gas-phase electron-impact dissociative ionization CFCl3 + e⁻ → Cl⁺ + CFCl2 + 2e⁻ | PBE0-D3(BJ)//ωB97X-D3(BJ) | thermochemical threshold energy at 0 K: 16.06 eV